Q: What does r2SCAN+rVV10 give for acetic acid adsorbed on amorphous HfO₂ film surface with an areal OH density of 6.7/nm² (1.19 nm² supercell) (remark: one patch of a glass that a learned potential made)?
A: The minimum interatomic distance between O of the adsorbed molecule and Hf of the substrate surface is 2.34 Å, the minimum interatomic distance between H of the adsorbed molecule and O of the substrate surface is 1.51 Å, the maximum adsorption-induced O–H bond stretching in the molecule is 7 % and the net charge of the adsorbed molecule by Bader charge analysis is -0.03 e.